Simulation summary

Compound; Space group; System; Functional; Average nickel 2p3/2 XPS binding energy (initial-state estimate) [eV]; Range of initial-state Ni 2p3/2 binding energies across sites [eV]
Ta3W2Ni4; I4/mmm; element: Ni; r²SCAN, initial state alone; 852.87; 0.06